Simulation summary

Si2Te3 (C2/m), temperature: 900, bands: hse06, carriers: electrons, doping: 19 by r²SCAN's bands fitted to HSE06's (with spin-orbit coupling) => band gap of the bands used, in HSE06 with spin-orbit coupling 2.40 eV
Si$_2$TeS (P1), temperature: 900, bands: hse06, carriers: holes, doping: 19 by r²SCAN's bands fitted to HSE06's (with spin-orbit coupling) => band gap of the bands used, in HSE06 with spin-orbit coupling 1.04 eV